Calculated properties

Fe3Al2Si(10-12) surface (P-3m1, trigonal) was studied in the study of adsorption in BEEF-vdW (on RPBE's structures), where its standard deviation of the hydrogen adsorption energy over the BEEF-vdW ensemble equals 0.08 eV, its standard deviation of the sulfur adsorption energy over the BEEF-vdW ensemble equals 0.17 eV and its BEEF-vdW error estimate for the adsorption energy of hydrogen relative to that of sulfur equals 0.14 eV.